Simulation summary

formula; space group; method; remark; mixing energy relative to Bi2Ti4O11 and Sb2Ti4O11 in the C2/m structure [meV atom⁻¹]
BiSbTi4O11; Cm; DFT-HSE06; doubtful: the cell and its end members may not have kept one structure; -0.626